First-principles data

Q: What does PBEsol give for an Ag(Ni) center (site 2 of 4) in tetragonal Ni7Fe5Mn2 in P4/mmm (doped with 7.14% silver)?
A: The density of electronic states g(E) within roughly 0.4 eV on either side of the Fermi level is 1.026 states/eV per atom, the spin polarisation of the electronic states near the Fermi level is 1.65 %, the net spin magnetic moment per cell is 38.27 Bohr magnetons and the largest local spin magnetic moment μ_spin is 2.625 Bohr magnetons.

Q: What does HISS give for Ti substituting for W (site 3 of 5) in V2W5C2N5 in P3m1 (6.67% Ti)?
A: The density of electronic states g(E) within roughly 0.4 eV on either side of the Fermi level is 0.242 states/eV per atom.

Task: estimate the HSE06 result for an I(Te) center in hexagonal Nb3AsTe3 in P63/m (1 out of 18).
Answer: density of electronic states g(E) within roughly 0.4 eV on either side of the Fermi level 0.296 states/eV per atom

Q: What does PBEsol give for tetragonal Ga9ZrSc2 in P4/mmm?
A: The density of electronic states g(E) within roughly 0.4 eV on either side of the Fermi level is 0.386 states/eV per atom.

Task: estimate the r2SCAN result for Cu substituting for Ni (next to 3 Fe and 9 Ni) in FeCo3Ni8 in P-31m (1 in 24).
Answer: density of electronic states g(E) within roughly 0.4 eV on either side of the Fermi level 0.916 states/eV per atom, spin polarisation of the electronic states near the Fermi level -66.90 %, net spin magnetic moment per cell 41.19 Bohr magnetons and largest local spin magnetic moment μ_spin 3.110 Bohr magnetons

Task: estimate the PBEsol result for a neutral V(Ni) center (site 2 of 2) in MgZn2-type Ni2U (36 atoms per supercell).
Answer: density of electronic states g(E) within roughly 0.4 eV on either side of the Fermi level 1.823 states/eV per atom, spin polarisation of the electronic states near the Fermi level 22.34 %, net spin magnetic moment per cell 14.39 Bohr magnetons and largest local spin magnetic moment μ_spin 1.061 Bohr magnetons

Q: What does r2SCAN give for hexagonal GaCrNbC in P63mc?
A: The density of electronic states g(E) within roughly 0.4 eV on either side of the Fermi level is 0.625 states/eV per atom.

Task: estimate the PBEsol result for tetragonal Zn2NiIr2FeTa2 in P-4m2.
Answer: density of electronic states g(E) within roughly 0.4 eV on either side of the Fermi level 0.476 states/eV per atom

Q: What does HSE12s give for triclinic Ba6PN2 in P-1?
A: The density of electronic states g(E) within roughly 0.4 eV on either side of the Fermi level is 0.445 states/eV per atom.

Task: estimate the vdW-DF2 result for Ag3Te in C2/m.
Answer: density of electronic states g(E) within roughly 0.4 eV on either side of the Fermi level 0.228 states/eV per atom

Q: What does r²SCAN+SOC give for monoclinic HgCd5O6 in C2/m (remark: doubtful: the average over energy may be far from the value at the Fermi level itself, and can even change the other way)?
A: The density of electronic states g(E) within roughly 0.4 eV on either side of the Fermi level is 0.250 states/eV per atom.

Q: What does HSE06 give for a Ga(Ir) center in A15 IrMo3 (1 out of 8)?
A: The density of electronic states g(E) within roughly 0.4 eV on either side of the Fermi level is 0.823 states/eV per atom.

Q: What does HSEsol give for a neutral V(C) center (site 2 of 4) in rhombohedral Zr5Hf2C7 in R-3m (42 atoms per supercell)?
A: The density of electronic states g(E) within roughly 0.4 eV on either side of the Fermi level is 0.113 states/eV per atom.

Task: estimate the PBEsol result for a Sn(Ti) center in hexagonal TiHf5N6 in P-6m2 (1 out of 4).
Answer: density of electronic states g(E) within roughly 0.4 eV on either side of the Fermi level 0.275 states/eV per atom

Task: estimate the HSE06 result for a Zr(Sc) center in monoclinic InTi2ScC in P2/m (1 out of 6).
Answer: density of electronic states g(E) within roughly 0.4 eV on either side of the Fermi level 0.485 states/eV per atom

Task: estimate the r2SCAN result for a Ge(Al) center (10-fold site) in tau4-Al3FeSi2 in Pbcn (1 out of 12) (remark: doubtful).
Answer: density of electronic states g(E) within roughly 0.4 eV on either side of the Fermi level 0.244 states/eV per atom

Q: What does r2SCAN give for orthorhombic ZnZr2N in Cmcm?
A: The density of electronic states g(E) within roughly 0.4 eV on either side of the Fermi level is 0.421 states/eV per atom, the modulus of rigidity (Hill average) is 95.27 GPa, the Young's modulus (Voigt–Reuss–Hill average) is 235.8 GPa, the Poisson's ratio from the Hill-averaged bulk and shear moduli is 0.238, the longitudinal sound speed in the polycrystalline material is 6.305 km/s and the aggregate shear-wave velocity V_S is 3.698 km/s.

Q: What does HSE03+SOC give for monoclinic Ta2Zr4C5 in C2/m?
A: The density of electronic states g(E) within roughly 0.4 eV on either side of the Fermi level is 0.242 states/eV per atom.

Task: estimate the v2-sregTM result for a Ba(La) center in tetragonal AlCu2LaMg in I-4m2 (1 out of 5).
Answer: density of electronic states g(E) within roughly 0.4 eV on either side of the Fermi level 0.734 states/eV per atom

Task: estimate the HSE06 result for TiCoCuAl in F-43m.
Answer: density of electronic states g(E) within roughly 0.4 eV on either side of the Fermi level 0.603 states/eV per atom

Task: estimate the HSE06 result for a P(Se) center (site 2 of 2) in tetragonal InY4Se3 in I4/mmm (1 out of 15).
Answer: density of electronic states g(E) within roughly 0.4 eV on either side of the Fermi level 0.240 states/eV per atom

Task: estimate the PBEsol result for Ta2WAu in Ama2.
Answer: density of electronic states g(E) within roughly 0.4 eV on either side of the Fermi level 1.059 states/eV per atom and ΔE_mix vs. Pm-3n W3Au and Pm-3n Ta3Au -5.214 meV/atom

Task: estimate the LDA result for a neutral V(Nb) center in tetragonal Nb2TaSi2 in P4/mbm (30 atoms per supercell).
Answer: density of electronic states g(E) within roughly 0.4 eV on either side of the Fermi level 0.447 states/eV per atom

Task: estimate the r²SCAN+rVV10 result for rhombohedral Sc2N in R-3m.
Answer: density of electronic states g(E) within roughly 0.4 eV on either side of the Fermi level 0.732 states/eV per atom

Q: What does HSE06 give for V5Se4 in I4/m?
A: The density of electronic states g(E) within roughly 0.4 eV on either side of the Fermi level is 0.476 states/eV per atom.

Task: estimate the r2SCAN result for a neutral V(Pt) center (site 1 of 4) in tetragonal ZnPt9Fe2 in P4/mmm (48 atoms per supercell).
Answer: density of electronic states g(E) within roughly 0.4 eV on either side of the Fermi level 0.681 states/eV per atom, spin polarisation of the electronic states near the Fermi level -6.42 %, net spin magnetic moment per cell 37.4 Bohr magnetons and largest local spin magnetic moment μ_spin 3.578 Bohr magnetons

Q: What does HSE06 give for a neutral Ge vacancy in Ni3GeSi2 in P21/m (24-atom cell)?
A: The density of electronic states g(E) within roughly 0.4 eV on either side of the Fermi level is 0.189 states/eV per atom.

Q: What does PBEsol give for an Al(Hg) center in monoclinic HgCuF5 in C2/m (1 out of 4) (remark: doubtful: the moment doesn't fit the electron count, so bands are partly filled on this k-mesh)?
A: The density of electronic states g(E) within roughly 0.4 eV on either side of the Fermi level is 0.264 states/eV per atom, the spin polarisation of the electronic states near the Fermi level is -5.05 %, the net spin magnetic moment per cell is 1.401 Bohr magnetons and the largest local spin magnetic moment μ_spin is 0.877 Bohr magnetons.

Q: What does WC give for tetragonal GaAl2In5Ba2 in P-4m2?
A: The density of electronic states g(E) within roughly 0.4 eV on either side of the Fermi level is 0.308 states/eV per atom.

Q: What does PBEsol give for orthorhombic NiFeGe4 in Cmmm?
A: The density of electronic states g(E) within roughly 0.4 eV on either side of the Fermi level is 0.377 states/eV per atom, the spin polarisation of the electronic states near the Fermi level is 7.10 % and the largest local spin magnetic moment μ_spin is 0.856 Bohr magnetons.

Q: What does r2SCAN give for a P(As) center in tetragonal Ir2BaBAs in I4mm (1 out of 5)?
A: The density of electronic states g(E) within roughly 0.4 eV on either side of the Fermi level is 0.299 states/eV per atom.

Task: estimate the r2SCAN result for Al substituting for Ru in RuO2 in Pa-3 (1 in 8).
Answer: density of electronic states g(E) within roughly 0.4 eV on either side of the Fermi level 0.529 states/eV per atom